Crystal  Symmetry  System  Functional  Result
GaZn2Y2  C2/m  -  DFT-r2SCAN  bulk modulus B 72 GPa
Ir4Ca3Ge4  Immm  iridium-193 Mössbauer spectra  DFT-r2SCAN  average Mössbauer isomer shift (IS) referenced to iridium metal 0.22 mm/s
Pt2V3Ta3  Pmm2  -  DFT-r2SCAN  tantalum 5d density of states at the Fermi energy per eV per tantalum atom 0.46; vanadium 3d density of states at the Fermi energy per eV per vanadium atom 0.99; platinum 5d density of states at the Fermi energy per eV per platinum atom 0.25
TaCuBaS4  P2_1/m  -  r2SCAN+rVV10  electric field gradient Vzz at Ba 4.40 ×10²¹ V/m²; EFG asymmetry parameter η at the Ba site 0.35; magnitude of e²qQ/h at the Ba site 25.1 MHz; highest ν_NQR(Ba) 12.8 MHz; electric field gradient Vzz at Cu -2.79 ×10²¹ V/m²; EFG asymmetry parameter η at the Cu site 0.01
C22H24Er2O16  P-1  -  r2SCAN+rVV10  C45 2.1 GPa; C46 0.5 GPa; C56 -0.7 GPa
In2MgTe4  R-3m  -  r2SCAN+rVV10  avg. Bader charge (Mg) 1.64 e; avg. Bader charge (In) 0.81 e; avg. Bader charge (Te) -0.82 e
Cu2PdLa2  C2/m  -  DFT-r2SCAN  spectral position of the reflectivity minimum 480 nm; R at the reflectance dip 42 %
La3PdC  C2/m  -  DFT-r2SCAN  maximum ρλ over the transport axes 37.4 ×10⁻¹⁶ Ω m²